| Crystal | Method | Remark | Result |
|---|---|---|---|
| film of Mo(110) on NbN(001) | r²SCAN+rVV10 | - | work of separation W_sep 3.30 J m⁻²; adhesion work (no more than twice the surface energy of the metal) 3.30 J m⁻²; Young contact angle θY 91.3 deg; interface distance d_int 2.07 Å |
| BaSnO3(100) (Pm-3m) with a ScSb(100) (Fm-3m) overlayer | r²SCAN+rVV10 | this method failed a lab check: work of separation | work of separation W_sep 1.62 J m⁻² |
| Cd2GeAs4(001) (Pnma) with a SrMnO3(100) (Pm-3m) overlayer | r²SCAN+rVV10 | - | work of separation W_sep 1.41 J m⁻²; smallest cross-interface atomic separation 2.19 Å; interface dipole barrier 1.73 eV |
| MnS(100) (Fm-3m) with a SiO2(001) (P4_12_12) overlayer | r²SCAN+rVV10 | - | work of separation W_sep 0.223 J m⁻²; smallest cross-interface atomic separation 2.00 Å; interface dipole barrier 0.581 eV |
| AlSb(110) (F-43m) with a Cu3Sn(100) (Pmmn) overlayer | r²SCAN+rVV10 | this method failed a lab check: work of separation | work of separation W_sep 1.19 J m⁻² |
| NiSb(10-10) (P6_3/mmc) with a TiB2(0001) (P6/mmm) overlayer, coincidence cell 2 | r²SCAN+rVV10 | - | work of separation W_sep 3.08 J m⁻²; smallest cross-interface atomic separation 2.57 Å; contact potential Vc 0.165 eV |
| LiI(100) (Fm-3m) with an Al(100) (Fm-3m) overlayer | r²SCAN+rVV10 | this method failed a lab check: work of separation | work of separation W_sep 0.262 J m⁻² |
| Im-3m V(110) on Pm-3m RuAl(110), fit 2 | r²SCAN+rVV10 | - | work of separation W_sep 5.75 J m⁻²; smallest cross-interface atomic separation 2.46 Å; contact potential Vc 0.148 eV |
| AlSb(110) (F-43m) with a CaAg(111) (Cmcm) overlayer | r²SCAN+rVV10 | this method failed a lab check: work of separation | work of separation W_sep 1.24 J m⁻² |
| CdSe(110) (F-43m) with a KCl(100) (Fm-3m) overlayer, coincidence cell 2 | r²SCAN+rVV10 | - | work of separation W_sep 0.197 J m⁻²; smallest cross-interface atomic separation 2.73 Å; interface dipole barrier -0.837 eV |
| LaAlO3(110) (Pm-3m) with a ZnS(110) (F-43m) overlayer | r²SCAN+rVV10 | - | work of separation W_sep 1.37 J m⁻²; smallest cross-interface atomic separation 2.00 Å; interface dipole barrier 1.45 eV |
| LaAlO3(110) (Pm-3m) with a BaF2(110) (Fm-3m) overlayer, coincidence cell 2 | r²SCAN+rVV10 | - | work of separation W_sep 0.876 J m⁻²; smallest cross-interface atomic separation 1.86 Å; interface dipole barrier -1.93 eV |